Calculations on the (0001) surface of rhombohedral ErInTe2 [R-3m, #166] with r2SCAN+rVV10 yield a surface energy of 0.3 J/m2.
Calculations on the (1 1 0) surface of cubic AgInAl4Se8 [F-43m, #216] with r²SCAN yield a surface energy of 0.5 J/m2.
With r²SCAN, we obtain for the (201) surface of SrZr2O5 [Pnma] a surface energy of 0.9 J/m2.
Calculations on the (1 0 5) surface of ThCr2Si2-type YIr2Si2 with PBEsol yield a surface energy of 2.0 J/m2.
With r²SCAN, we obtain for the (10-1) surface of Hf3TiV8 [Cm] a surface energy of 2.2 J/m2.
Calculations on the (111) surface of HfZr4O [C2/c] with r²SCAN yield a surface energy of 1.9 J/m2.
With r²SCAN, we obtain for the (3 1 2) surface of tetragonal Zr4PtAl [I422, #97] a surface energy of 1.8 J/m2.
With r²SCAN, we obtain for the (1 1 0) surface of tetragonal MgCdSn2As4 [I-4, #82] a surface energy of 0.6 J/m2.
With r2SCAN+rVV10, we obtain for the (101) surface of Ca3GaAs3 [Pnma] a surface energy of 0.8 J/m2.
With r²SCAN, we obtain for the (2 1 1) surface of cubic TiVTc2 [Fm-3m, #225] a surface energy of 3.1 J/m2.
Calculations on the (1 0 0) surface of NaCl-type HfC with r²SCAN yield a surface energy of 1.9 J/m2. When HfC (phase not stated) is measured, the mean surface energy is 1.825 J/m² (1773 K, multiphase equilibrium).
With r2SCAN+U+rVV10, we obtain for the (1 0 1) surface of harmunite (CaFe2O4) a surface energy of 1.6 J/m2.